DFT results

a free-standing (010) film of 5 cation layers cut from antipolar orthorhombic (Pbca) Hf0.5Zr0.5O2, indexed on a 10.0 × 5.2 × 5.1 Å cell, Hf and Zr in alternate planes, bare / one-shot HSE06 on r2SCAN+rVV10 orbitals and geometries (remark: not checked against measurements; it may have no barrier to the lower form; only metastable) / surface energy per unit area (mean of both faces) 1.66 J/m^2 / E_rel (reference: bulk monoclinic P21/c) 579.0 meV per cation